First-principles data

We ran r2SCAN+rVV10 on a short-circuited Mo(110)/wurtzite Al0.67Sc0.33N(0001)/Mo(110) capacitor (8 cation planes thick, ordered alloy with zigzag chains of the rarer cation, bcc Mo strained to fit the film, abrupt single-domain model, with Al in place of the metal of the electrode's first plane at its top interface, polarized toward the top interface) (remark: not checked against measurements; an electrode reconstructed) and found that its shift of the electron Schottky barrier at the upper interface relative to the unmodified interface is -0.05 eV.